DFT results

* m-hafnia, carbon–lutetium complex (CO–LuHf), minimum-energy configuration at every charge state: HSE06 (remark: the supercell may bias an open shell's anisotropy; not checked against measurements) ∂E^f/∂ε_biax, (001) plane, tensile ε > 0, q = +2, EF = VBM -128 meV/%, first derivative of the defect formation energy with respect to tensile strain, [100] uniaxial stress, q = +2, Fermi level pinned at the top of the valence band -12 meV/%